DFT results

r2SCAN+rVV10 gives copper gallium tin sulfide (CuGaSnS₄) (I4̄, No. 82) a shear modulus of 27 GPa and a Young's modulus of 68 GPa.
r2SCAN+U predicts that barium vanadium oxide (Ba₃VO₅) (I4/mcm, No. 140) has a shear modulus of 35 GPa and a Young's modulus of 92 GPa.
derived from VASP (r2SCAN) and from the RPA on formation and cohesion (on r2SCAN's orbitals) gives intermetallic Pt₈In (I4/mmm, No. 139) a disagreement between the RPA's formation energy and the functional's of 0.028 eV per atom.
DFT (r2SCAN) gives a pyrite copper disulphide(201) slab a surface energy of 0.43 J/m2.
r2SCAN+D4 predicts that MoBr₂Cl₂ (P2/c, No. 13) (remark: the magnetic order is undecided) has a net magnetic moment of 0.40 μB/atom.
DFT (r2SCAN) gives vanadium nitride (V₃N₂) (R3̄c, No. 167) a shear modulus of 137 GPa and a Young's modulus of 356 GPa.
DFT (r2SCAN) gives the (201̄) face of scandium titanium oxide (Sc₂Ti₂O₇) (C2/m, No. 12) a surface energy of 1.10 J/m2.
r2SCAN+rVV10 gives silver mercury aluminum selenide (AgHg₂AlSe₄) (I4̄2m, No. 121) a formation energy of -0.47 eV/atom.